Simulation summary

We ran r²SCAN on CaPt2In (P63/mmc) and found that its volume per atom is 20.3 A^3/atom.
We ran r²SCAN on Mn4Rh4Pt5 (I4/m) and found that its calculated bandgap energy is 0.00 eV.
When Mn2CrO6 (P-31m, no. 162) is calculated with r²SCAN+U, the mean Bader atomic volume of manganese is 6.5 Å³, the mean Bader atomic volume of chromium is 7.2 Å³ and the mean Bader atomic volume of oxygen is 10.5 Å³.
When Ta2Pt9Cu (P4/mmm, no. 123) is calculated with r²SCAN, the ħω_p is 2.77 eV, the rms band velocity at the Fermi level is 3.14 ×10⁵ m/s, the product of resistivity and mean free path is 23.0 ×10⁻¹⁶ Ω m², the minimum unscreened plasma frequency is 2.66 eV, the maximum plasma frequency is 2.83 eV and the resistivity–mean free path product along the best axis is 22.4 ×10⁻¹⁶ Ω m².